Ru2P3N (space group Pm)
functional: MACE-MPA-0 (machine-learned potential)
arithmetic mean of the Voigt and Reuss shear moduli: 68.08 GPa
E_Hill: 177.0 GPa
highest Γ-point phonon frequency of the simulation cell: 348.1 cm-1
alloy formation enthalpy from the Pnnm parent compounds RuN2 and RuP2: 141.9 meV atom⁻¹
ν_H: 0.300
polycrystalline P-wave velocity: 6.090 km s⁻¹

K2NH5 (space group Cm)
functional: PBEsol
arithmetic mean of the Voigt and Reuss shear moduli: 5.30 GPa
E_Hill: 13.98 GPa
highest Γ-point phonon frequency of the simulation cell: 3124 cm-1
ν_H: 0.318
polycrystalline P-wave velocity: 3.870 km s⁻¹
transverse acoustic velocity v_T in polycrystalline form: 1.998 km s⁻¹